DFT-r2SCAN predicts that Pca2₁ Hf0.5Zr0.5O2 with 12.5% Ga on cation sites, compensated by vacancies on 3.12% of O sites (σ = 0, Hf14Zr14Ga4O62 SQS (one configuration), homogeneous P reversal through Pbcm, O anions traversing the metal planes) (remark: the same calculation in r2SCAN+rVV10 missed its lab check; includes an atom's hop to another site; real films switch at far lower fields) has an intrinsic coercive field from the path's steepest slope (forward) of 17.4 MV/cm and an intrinsic coercive field from the path's steepest slope (backward) of 13.4 MV/cm.

detailed balance with unit sticking on rev-vdW-DF2 predicts that CH3CH2CHCH2 adsorbate on PtSi(011) with Si termination, indexed with axes b < a < c (remark: this method missed its lab check on binding energies) has a log10 of the desorption rate constant in s⁻¹ (200 °C) of -0.5, a log10 of the desorption rate constant in s⁻¹ (300 °C) of 2.7 and a log10 of the desorption rate constant in s⁻¹ (400 °C) of 5.0.

r2SCAN+rVV10 predicts that the reaction Si-CH3 + H2 → Si-H + CH4 of one molecule with one Si-CH3 bond in porous organosilicate glass (SiCOH) with two methyl groups to three Si (modelled as Si27C18O45H54) (at one 1.84 Å bond picked as typical, with the attacked Si bonded to 3 O and 1 C, and the leaving C to 3 H and 1 Si at angles of 111°, 111° and 111° to the bond, in the product) (remark: the glass is a bond-switching model) has a distance from the attacked Si to the molecule's attacking H of 1.47 Å.

r2SCAN+rVV10//rev-vdW-DF2 gives the SiH3F_ads → SiH2F_ads + H_ads step on the Ru/Si-terminated surface of CsCl-type RuSi(110) (remark: the same calculation in rev-vdW-DF2 missed its lab check; it probably has a faster way to split) an activation barrier from the adsorbed reactant of 0.47 eV and an energy of the transition state relative to the gas-phase reactant of -1.45 eV.